| compound | case | method | remark | initial-state O 1s binding-energy shift (relative to its element's mean in the defect-free film) [eV] | initial-state O 1s binding-energy shift (relative to the same atom without the defect) [eV] |
|---|---|---|---|---|---|
| amorphous In-Zn mixed oxide with a molar In-to-Zn ratio of 1:3 | O atom (bonded to 1 In and 3 Zn; to 1 In and 2 Zn without the defect; 3.98 Å from the defect) at interstitial H (charge -1; as a hydroxyl; nearest metals Zn at 2.3 Å, Zn at 2.4 Å, Zn at 2.5 Å, Zn at 2.5 Å and Zn at 2.5 Å) | DFT-r2SCAN | not checked against measurements; a learned potential made the glass; it may ionize in a larger cell; metals trap two of the electrons, and in HSE06 such forms are almost never as stable as charge +1; without the cell's charged background, about 0.2 eV higher per unit of positive charge; with the core hole its sign may differ | -0.26 | 0.07 |